{"formula": "amorphous ternary oxide containing indium and zinc in a mole ratio of 1 to 2", "case": "Zn atom (bonded to 4 O; 2.05 Å from the defect) at an O vacancy holding one H (charge -1; as H on metal; the missing O was bonded to 2 In and 2 Zn; nearest metals Zn at 1.9 Å, Zn at 2.0 Å, In at 2.2 Å, In at 2.4 Å and Zn at 3.3 Å)", "xc": "LAK on r²SCAN geometries", "remark": "such values missed their lab check; a learned potential made the glass; it may ionize in a larger cell; metals trap two of the electrons, and in HSE06 such forms are almost never as stable as charge +1", "⁶⁷Zn quadrupole coupling constant (C_Q) [MHz]": -27.6}
{"formula": "clean Cu2O(111)", "case": "ligand transfer O* + Hhfac → O-H* + hfac*, which hands hfac to a top Cu atom (originally bonded to 1 O), in-plane supercell area: 1.24 nm2", "xc": "rev-vdW-DF2//r²SCAN+rVV10", "remark": "not checked against measurements", "energy of reaction, separated reactants to product [eV]": -1.18, "reaction energy (from the separated reactants to the product, in the surface's lowest form found) [eV]": -1.22}
{"formula": "amorphous InGaZnO4 of low density (5.24 g/cm³)", "case": "O atom (bonded to 2 In, 1 Ga and 1 Zn at 1.82 to 2.65 Å), defect-free, quenched sample 6", "xc": "HSE06 on r²SCAN geometries", "remark": "such values missed their lab check; a learned potential made the glass", "nuclear quadrupole coupling constant C_Q of ¹⁷O [MHz]": -4.49}
{"formula": "Σ9 (552)/(-1-12)[1-10] asymmetric tilt grain boundary in CsCl-type NiAl", "xc": "PBEsol + Landauer transport", "remark": "the same calculation in r2SCAN missed its lab check on pure metals' clean boundaries; may depend on the cell's size", "resistance–area product (RA) [fΩ m²]": 0.839, "⟨R⟩ for electrons impinging from the (552) grain [%]": 47.1, "⟨R⟩ for electrons impinging from the (-1-12) grain [%]": 46.7, "Landauer conductance per unit area [×10¹⁵ S/m²]": 0.5594}
{"formula": "amorphous In-Ga-Zn oxide (In:Ga:Zn = 2:1:1)", "case": "In atom (neighbours O at 2.08, 2.12, 2.18, 2.30, 2.31 and 2.36 Å; nearest metal Ga at 3.01 Å; 2.6 Å from the defect) at interstitial H (charge +1; as a hydroxyl; nearest metals In at 2.6 Å, In at 2.8 Å, Ga at 2.8 Å, In at 2.9 Å and Ga at 3.1 Å)", "xc": "HSE06 on r²SCAN geometries", "remark": "such values missed their lab check, which had only other elements; a learned potential made the glass", "¹¹⁵In NMR quadrupolar coupling parameter C_Q [MHz]": 173, "electric-field-gradient (EFG) asymmetry η": 0.41}
{"formula": "CCHCHCHCHC adsorbed on the Ir(111) surface precovered with 5.8 × 10^14 O atoms/cm²", "case": "periodic surface cell of 1.03 square nanometres", "xc": "rev-vdW-DF2", "remark": "this method missed its lab check on clean surfaces", "formation energy w.r.t. CH4(g) + H2(g) [eV]": 6.44, "weakening of adsorption relative to the clean surface (positive if weaker) [eV]": 1.14}
{"formula": "5-layer stack of WSe2 in AbA CaC AbA CaC AcA stacking", "case": "stacking sequence read from the bottom up, capital letters denote anions", "xc": "rev-vdW-DF2 with spin-orbit coupling", "remark": "not checked against measurements", "VB edge position at Γ relative to E_vac on the upper side [eV]": -5.009, "layer-projected weight of the valence band maximum (VBM) on layer 1 from the bottom [%]": 6, "layer-projected weight of the valence band maximum (VBM) on layer 2 from the bottom [%]": 27, "layer-projected weight of the valence band maximum (VBM) on layer 3 from the bottom [%]": 42, "layer-projected weight of the valence band maximum (VBM) on layer 4 from the bottom [%]": 22, "layer-projected weight of the valence band maximum (VBM) on layer 5 from the bottom [%]": 4}
{"formula": "bare W(110)", "case": "reaction [C2H5S]* + Hf(NMe2)4 → NMe2* + [C2H5S]Hf(NMe2)3 (Hf(NMe2)4 = tetrakis(dimethylamido)hafnium) at a full inhibitor layer of diethyl sulfide (bound by Et2S → C2H5S* + C2H5*; 2.7 per nm²), 1.48 nm² cell, gas at 10 Pa", "xc": "transition-state theory on rev-vdW-DF2//r²SCAN+rVV10", "remark": "not checked against measurements; from a constrained structure, not a true saddle; the constraint may raise the top; with estimated vibrations", "log₁₀ of the net reaction rate per surface site (s⁻¹) at 150 °C, side reactions ignored": -25.4, "log₁₀ of the net reaction rate per surface site (s⁻¹) at 250 °C, side reactions ignored": -21.8, "log₁₀ of the net reaction rate per surface site (s⁻¹) at 350 °C, side reactions ignored": -19.4}
{"formula": "the gas-phase dissociative electron attachment e⁻ + In(OMe)2 → In(OMe)⁻ + OCH3", "xc": "r²SCAN-D4//ωB97X-D3(BJ)", "remark": "not checked against measurements", "minimum energy thermochemically required for the reaction at 0 K [eV]": 0.91}
{"formula": "substitutional N at a top-layer Si site of Ni/Si-terminated NiSi(111)", "case": "axis convention b < a < c, N relaxes away from the substitutional site", "xc": "BEEF-vdW on rescaled rev-vdW-DF2 geometries", "remark": "the same calculation in rev-vdW-DF2 missed its lab check on pure metals", "substitutional incorporation energy (N source: gaseous NH3 minus 3/2 H2, Si sink: crystalline Si) [eV]": 1.27, "E_seg (vs. equivalent site 4.9 Å deep, negative when this site is preferred) [eV]": -2.51}
{"formula": "Cu(111) (clean surface)", "case": "reaction C2H3O2* → CH3* + CO2 at a full inhibitor layer of acetic acid (bound by AcOH → C2H3O2* + ½ H2; 6.7 per nm²), 1.48 nm² periodic slab model", "xc": "rev-vdW-DF2//r²SCAN+rVV10", "remark": "r2SCAN+rVV10 missed its lab check on layers' densities and losses; a surface atom is also pulled from its site", "activation barrier [eV]": 2.46}
{"formula": "H_i near the a-HfO2/a-InGaZnO4 interface", "case": "1.3 Å from interface 1 in a-HfO2, bonded to 1 O for q = +1 and to 2 Hf for q = -1", "xc": "HSE06 hybrid DFT", "remark": "one site in one model; one charge is only metastable; includes a wider rearrangement of the stack; its depth differs with its charge; this method missed its lab check", "trap energy E_T − E_V for the +1/-1 transition, with respect to the a-InGaZnO4 valence band [eV]": 3.77, "CTL (+1/-1) depth below the a-InGaZnO4 CBM [eV]": -1.15, "trap energy E_T − E_V for the +1/-1 transition, with respect to the a-HfO2 valence band [eV]": 3.47, "CTL (+1/-1) depth below the a-HfO2 CBM [eV]": 2.08}
{"formula": "methylated a-SiO2 representing SiOCH, with surface densities of 2.8 nm⁻² for Si-CH3 and 1.4 nm⁻² for OH", "case": "bis(cyclopentadienyl)cobalt adsorbed on a full inhibitor layer of acetic acid (bound by AcOH + OH* → C2H3O2* + H2O; 0.7 per nm²), 1.45 nm² periodic slab model", "xc": "rev-vdW-DF2//r²SCAN+rVV10", "remark": "not checked against measurements; one patch of a glass that a learned potential made; the slab may have a lower form", "molecular adsorption energy, E(surface + molecule) − E(surface) − E(molecule) [eV]": -0.54}
{"formula": "bare Co(0001)", "case": "reaction MoO2Cl2 → MoO2Cl* + Cl* (dissociative adsorption), 0.84 nm² cell", "xc": "RPBE//r²SCAN+rVV10", "remark": "not checked against measurements", "precursor-state adsorption energy before reaction (negative = bound) [eV]": -0.29, "product energy referenced to the separated reactants [eV]": -0.47, "energy of the product at the best site found, relative to the separated reactants [eV]": -1.00}
{"formula": "oxygen vacancy in amorphous In–Ga–Zn–O (In:Ga:Zn = 10:1:1)", "case": "177-atom supercell, sample 6, E_F at the CBM, referenced to ½O2", "xc": "HISS", "remark": "a learned potential made the glass; not checked against measurements; corrected for the glass's own relaxation", "min. E_f over sites (charge state +2) [eV]": 1.86, "min. E_f over sites (charge state 0) [eV]": 2.32}
{"formula": "ZnO (hexagonal, P63mc) with 6.25% Nb occupancy on the Zn site (2.6×10²¹ cm⁻³)", "case": "neutral dopants on a regular lattice, r2SCAN cell of the dopant-free crystal, SOC off", "xc": "LAK on r²SCAN geometries", "remark": "not checked against measurements", "energy shift of the top of the valence band on doping, with the cores of the host atoms lined up [eV]": -0.009, "fraction of spectral weight preserved at the valence band edge [%]": 72, "atom-projected weight of Nb at the valence band edge E_V [%]": 0.1, "VBM exchange splitting ΔE_ex (minority − majority) [eV]": 0.008, "CBM energy of the doped crystal relative to the pristine CBM, after alignment at the host cores [eV]": -0.002, "Bloch spectral weight of the CB edge [%]": 94}
{"formula": "amorphous ternary oxide containing gallium and zinc in a mole ratio of 5 to 1", "case": "O atom (bonded to 3 Ga at 1.81 to 2.01 Å), pristine structure from quench run 1", "xc": "r2SCAN meta-GGA", "remark": "such values missed their lab check; a learned potential made the glass", "nuclear quadrupole coupling constant C_Q of ¹⁷O [MHz]": 5.76, "electric-field-gradient (EFG) asymmetry η": 0.75}
{"formula": "H-covered HfN(100) surface with Hf/N termination (atomic H adlayer)", "case": "periodic surface cell of 1.03 square nanometres", "xc": "optB88-vdW//rev-vdW-DF2", "remark": "not checked against measurements; the program warned about an electronic state", "mean formation energy per adsorbate at 1.0 per nm², against H2(g) [eV]": -0.45, "mean formation energy per adsorbate at 3.9 per nm², against H2(g) [eV]": -0.36, "mean formation energy per adsorbate at 9.7 per nm², against H2(g) [eV]": -0.31, "mean formation energy per adsorbate at 11.7 per nm², against H2(g) [eV]": -0.31, "mean formation energy per adsorbate at 13.6 per nm², against H2(g) [eV]": -0.31, "mean formation energy per adsorbate at 15.6 per nm², against H2(g) [eV]": -0.31}
{"formula": "wurtzite AlN with Gd on 8.33% of the cation sites", "case": "(0001) film at +3% biaxial strain, one quasi-random Al44Gd4N48 cell", "xc": "DFT-LDA", "remark": "the same calculation in HSE06 missed its lab check; 4f levels left out", "theoretical VBM–CBM gap (counting any defect levels) [eV]": 3.39}
{"formula": "1:1 reaction of aqueous [WO4]²⁻ with dissolved C3H4O4 yielding [WO2(C3H2O4)(OH)2]²⁻", "case": "ligand, in any protonation state: malonate", "xc": "ωB97M-V/SMD//B3LYP-D4 with 12 explicit outer waters plus a DLPNO-CCSD(T) correction found without them", "remark": "not checked against measurements, and ωB97M-V/SMD's mean absolute error on binding constants is 1.8 log units", "log K at 25 °C": 5.7}
{"formula": "unsupported 6-cation-layer HfO2 (010) slab cleaved from the antipolar Pbca phase", "case": "bare slab, lateral cell dimensions optimized, areas based on the original cut, indices in the 10.0 × 5.2 × 5.0 Å basis", "xc": "r²SCAN+rVV10", "remark": "not checked against measurements", "mean bond distance from surface O to its 2 nearest-neighbor cations [angstrom]": 1.96, "average Bader charge on surface O atoms bonded to 2 cations [e]": -1.21, "mean bond distance from surface O to its 3 nearest-neighbor cations [angstrom]": 2.09, "average Bader charge on surface O atoms bonded to 3 cations [e]": -1.32, "mean bond distance from surface O to its 4 nearest-neighbor cations [angstrom]": 2.26, "average Bader charge on surface O atoms bonded to 4 cations [e]": -1.38}
{"formula": "anatase TiO2 with 3 Ti replaced by Sn in a supercell of 8 formula units", "case": "one special quasirandom structure, stress-free, space group P2, ideal anatase axes ordered a ≤ b, monodomain, fixed strain, T = 0 K", "xc": "DFT (PBEsol)", "remark": "the same calculation in r2SCAN+rVV10 missed its lab check", "average static dielectric constant": 39.9, "static dielectric constant ε_0 in the a direction": 50.7, "b-axis static dielectric constant": 50.7, "static ε_r along c": 18.3}
{"formula": "ZB Al0.75Sc0.25N with O at 12.5% of the anion sites and charge-balancing vacancies at 4.17% of the cation sites", "case": "0 GPa, Al34Sc12N42O6 quasirandom supercell, single configuration", "xc": "r²SCAN+rVV10", "ECN(O)": 2.8, "mean bond length at O sites [angstrom]": 1.862}
{"formula": "a-In–Ga–Zn–O with cation ratio In:Ga:Zn = 4:2:3", "case": "In atom (bonded to 5 O; 3.26 Å from the defect) at an O vacancy holding two H (charge 0; as two H on metals; the missing O was bonded to 3 In; nearest metals In at 1.9 Å, In at 2.2 Å, In at 2.3 Å, Zn at 2.9 Å and Zn at 3.2 Å)", "xc": "HSE06 on r²SCAN geometries", "remark": "such values missed their lab check, which had only other elements; a learned potential made the glass", "¹¹⁵In NMR quadrupolar coupling parameter C_Q [MHz]": -94}
{"formula": "neutral W atom interacting with a neutral Os atom in vacuum", "case": "lowest state found, referenced to the free atoms", "xc": "scalar-relativistic PBE0", "remark": "not checked against measurements", "pair potential V(r) at r = 1 Å [eV]": 275.4}
{"formula": "polar orthorhombic (Pca21) ZrO2 with La on 12.5% of the cation sites, Ge on 6.25% of the cation sites and compensating vacancies on 3.12% of the O sites", "case": "stress-free, one quasi-random Zr26La4Ge2O62 cell", "xc": "r²SCAN+rVV10", "remark": "the polar phase is strongly distorted; a more distorted form of the stress-free polar phase is lower", "ECN(La)": 6.8, "mean bond length at La sites [angstrom]": 2.413, "ECN(Zr)": 6.3, "mean bond length at Zr sites [angstrom]": 2.134, "ECN(Ge)": 4.4, "mean bond length at Ge sites [angstrom]": 1.825}
{"formula": "amorphous Si2N2O network", "case": "reaction Si-N + H2 → Si-H + H-N of one molecule with one Si-N bond, attack at Si 4-fold coordinated by N, leaving N 3-fold coordinated by Si at 89° and 156° to the reacting bond, one 1.88 Å bond chosen for low TS and product energies", "xc": "r²SCAN on r²SCAN+rVV10 geometries", "remark": "the same calculation in r2SCAN+rVV10 missed its lab check on reaction energies; a learned potential made the glass", "reaction energy relative to the gas-phase molecule and the pristine glass (negative = exothermic) [eV]": -0.65}
{"formula": "bare Rh(111) slab", "case": "Si atom (in SiH; bonded to H, and to 3 Rh of the surface) of reacted SiH3 (split into SiH (on Rh) and 2 × H (on Rh)), adsorbed at a surface density of 1.01 × 10¹⁴ per cm²", "xc": "r²SCAN ΔSCF on r²SCAN+rVV10 geometries", "remark": "its lab check passed, but had no case like this; other products may be lower", "Si 2p3/2 XPS peak position on a Fermi-referenced binding-energy scale calibrated with one measured line [eV]": 99.05}
{"formula": "R3m-phase InGaZnO4 doped on the Ga site at Sb/(Sb + Ga) = 25 at.% (3.1×10²¹ Sb atoms/cm³)", "case": "crystal with separate Ga and Zn layers, neutral dopants in a periodic supercell, undoped r2SCAN lattice parameters, without SOC", "xc": "HSE06 on r²SCAN geometries", "remark": "not checked against measurements", "energy shift of the top of the valence band on doping, with the cores of the host atoms lined up [eV]": 0.040, "fraction of spectral weight preserved at the valence band edge [%]": 84, "atom-projected weight of Sb at the valence band edge E_V [%]": 0.3}
{"formula": "antipolar Pbca phase of HfO2 with 6.25% of the cations replaced by La, another 6.25% by Al and 3.12% of the O atoms removed for charge compensation", "case": "0 GPa, Hf28La2Al2O62 quasirandom supercell, single configuration", "xc": "r²SCAN+rVV10", "mean atomic charge of La from Bader analysis [e]": 2.14, "mean atomic charge of Hf from Bader analysis [e]": 2.72, "mean atomic charge of Al from Bader analysis [e]": 2.59, "mean atomic charge of O from Bader analysis [e]": -1.38}
{"formula": "the gas-phase dissociation SiCl3(NH2)⁺ → SiCl3⁺ + NH2", "xc": "ωB97M-V//ωB97X-D3(BJ)", "remark": "not checked against measurements", "reaction energy for dissociation at 0 K [eV]": 2.46}
{"formula": "first transition state in the aqueous cleavage of the B-O bond of B(OH)2-OPO(OH)2 (a cluster model of borophosphosilicate glass) by OH⁻", "case": "3 further explicit waters, etchant at 1 mol/L, associative path; at this point: B-O forms", "xc": "ωB97M-V/SMD//B3LYP-D4", "Wiberg bond index of the B–O bond to the leaving group": 0.81, "intrinsic atomic orbital partial charge on the central boron atom [e]": 0.90, "partial charge on the leaving oxygen from intrinsic atomic orbital analysis [e]": -0.87, "Wiberg bond index of the forming B–O bond": 0.29}